Simulation summary

Ca replacing Ba in NiAs-type barium oxide (1 of 18 replaced) was studied in r²SCAN+D3(BJ), where its substitution energy equals -0.1 eV.
Ge replacing Cu in 3R β-CuCNS (1 of 16 replaced) was studied in DFT-LDA (remark: doubtful: it includes the strain energy of another functional's geometry), where its substitution energy equals 2.9 eV.
Cl replacing N (site 5 of 7) in Hf₃Zr₃NbN₇ in Cm, No. 8 (1 of 21 replaced) was studied in MACE-MPA-0 (machine-learned potential), where its substitution energy equals 4.2 eV.
Within GGA-PBEsol, Mo replacing Cu in L10 AuCu (1 of 16 replaced) is found to have a substitution energy of 1.8 eV.
Within GGA-PBEsol, Sn replacing Mg in Ba₃MgO in Pm-3m, No. 221 (1 of 8 replaced) is found to have a substitution energy of -1.9 eV.
Pb substituting for Al (site 4 of 5) in La2AgAl7 in P4mm (1 in 28) was studied in SCAN+rVV10 (remark: doubtful: it includes the strain energy of another functional's geometry), where its substitution energy equals 0.7 eV.
Within r²SCAN, Au replacing Cu in Sc₄AgCu in P4/mmm, No. 123 (1 of 4 replaced) (remark: doubtful) is found to have a substitution energy of -1.4 eV.
Within GGA-PBEsol, Ag substituting for Mg in Mg2Pt6B in Fm-3m (1 in 8) is found to have a substitution energy of 2.6 eV.